Computed values

rock-salt ThN (Fm-3m), start: PBEsol
functional: G0W0 from PBEsol
electron lifetime at 2 eV (G0W0 on PBEsol): 9.1 fs
hot-electron inelastic scattering length at 2 eV by G0W0 starting from PBEsol: 3.5 nm
τh at 2 eV (G₀W₀, PBEsol starting point): 15.3 fs
hot-hole inelastic scattering length at 2 eV by G0W0 starting from PBEsol: 7.5 nm
hot-electron inelastic scattering length at 5 eV by G0W0 starting from PBEsol: 0.5 nm

ZnCo2Se4 (Fd-3m)
functional: r2SCAN+rVV10
bulk elastic modulus: 99 GPa

Ti3B2C2 (R-3m)
functional: PBEsol
intrinsic resistivity at 300 K: 7.9 μΩ cm

WFeGe (F-43m)
functional: rev-vdW-DF2
net magnetization: 0.00 μ_B/atom